Calculated properties

tetragonal K2HgF4 [I4/mmm, #139]; r2SCAN+rVV10; total magnetic moment per atom 0.00 μB/atom
vacancy-ordered double perovskite Rb2HfBr6; r2SCAN with spin-orbit coupling; r2SCAN spin splitting at the valence band maximum 0.000 meV; Rashba parameter at the VBM (r2SCAN) 0.00 eV Å; r2SCAN split-off energy at the conduction band minimum 0.290 eV; CB-edge spin splitting Δc from r2SCAN 0.000 meV; CBM Rashba splitting parameter calculated with r²SCAN 0.00 eV Å
orthorhombic Pb2NbW2O8 [Pmmm, #47]; r²SCAN; average volume per atom 14.1 Å³ per atom
tetragonal ZnBeTe2 [I-42d, #122]; r2SCAN+rVV10; total magnetic moment per atom 0.00 μB/atom
SrCuAu [P-6m2]; r2SCAN+rVV10; mass density 8.28 g/cm^3; cohesive energy per atom 3.74 eV per atom; D(EF) 0.337 per eV per atom
hexagonal Ca3Lu6Cu5Si5 [P-6m2, #187]; r²SCAN; enthalpy of formation -0.51 eV per atom
orthorhombic YRh3Si2 [Cccm, #66]; r2SCAN+rVV10; calculated bandgap 0.00 eV
rhombohedral TlInO2 [R-3m, #166]; r²SCAN; ε∞ (r2SCAN) 7.50
hexagonal Tb3AuSnS7 [P63, #173]; r²SCAN (remark: 4f moments left out); total magnetic moment per atom 0.00 μB/atom
orthorhombic CsCuO [Cmcm, #63]; the Bethe-Salpeter equation (on r2SCAN's bands); BSE-calculated electron–hole binding energy of the lowest-lying spin-singlet exciton 0.506 eV; energy offset ΔE of the lowest optically bright exciton from the lowest singlet state 0.000 meV; total oscillator strength of the first bright excitonic transition 1.42 per nm³; lowest bright exciton oscillator strength for optimally polarised light 4.3 per nm³; energy of the lowest singlet exciton relative to the lowest triplet 45.1 meV
LaYO2Te [P4/nmm], temperature: 300; Boltzmann equation in PET-MAD, on a structure that the potential relaxed and DFT didn't; direction-averaged lattice thermal conductivity at 300 K from the phonon BTE with a machine-learning interatomic potential 9.34 W/m·K; κL along the highest-κL direction (BTE, MLIP, 300 K) 12.35 W/m·K; smallest eigenvalue of κ_lat (ML potential, phonon BTE, T = 300 K) 3.32 W/m·K; κph anisotropy ratio (max/min, 300 K, MLFF + BTE) 3.72; κL,avg (300 K, isotopically pure, BTE, MLIP) 9.56 W/m·K; mean relative phonon linewidth at 300 K (BTE, machine-learning potential) 1.3 %
rhombohedral Sc2B3H [R-3m, #166]; PBEsol; phonon-limited electrical resistivity at 300 K in the lowest-resistivity direction 11.16 μΩ·cm; resistivity anisotropy ρ_max/ρ_min 1.34; phonon-limited electrical resistivity at 77 K from the Ziman formula 0.46 μΩ·cm; temperature coefficient of the phonon-limited resistivity at 300 K 0.532 % per K; electron mean free time in the Drude model at 300 K 19.5 fs; ħω_p (PBEsol) 4.54 eV
orthorhombic Rb2PtS2 [Immm, #71]; r2SCAN+rVV10; εs 7.8
LaRu2Ga2B [P4/mmm]; r²SCAN; total magnetic moment per atom 0.00 μB/atom
tetragonal ZrNb6 [I4/mmm, #139]; r²SCAN; enthalpy of formation 0.04 eV per atom
monoclinic Sr2Bi2ICl [P21/m, #11]; rev-vdW-DF2; mass density 6.40 g/cm^3; D(EF) 0.295 per eV per atom
rhombohedral Rb3MoO4F [R3m, #160]; r²SCAN; ε∞ (r2SCAN) 2.49
monoclinic gallium antimonate [P21/c, #14]; a calculation of effective masses (r2SCAN on HSE06's structure, without spin-orbit coupling); average effective mass of holes 1.58 m₀; conduction-band density of states effective mass 0.27 m₀; m*e along the lightest axis 0.24 m₀; effective electron mass mn* in the direction of largest mass 0.30 m₀; energy separation to the next conduction band at the CBM 4.16 eV; m*_DOS,h 1.53 m₀
RbCl5 [Fmm2]; G0W0 with spin-orbit coupling; calculated bandgap 3.66 eV
monoclinic K2LiCaAu [P21/m, #11]; r²SCAN; enthalpy of formation -0.35 eV per atom
tetragonal NaAlSiO4 [I-4, #82]; HSE06; enthalpy of formation -2.85 eV per atom; vs experimental value: NaAlSiO4 (nepheline, P63): formation enthalpy -2092.1 kJ/mol, or -3.0976 eV/atom (298.15 K)
cubic Li2PdZn [Fm-3m, #225]; r²SCAN; average volume per atom 13.3 Å³ per atom
double perovskite Ba2ScSbO6; r2SCAN, averaged at 300 K; average effective mass of holes 2.01 m₀
orthorhombic In2Ga2Si3O10 [Fdd2, #43]; r²SCAN; mass density 3.56 g/cm^3; E_hull (compound itself excluded from the hull) 67 meV atom⁻¹; cohesive energy per atom 5.44 eV per atom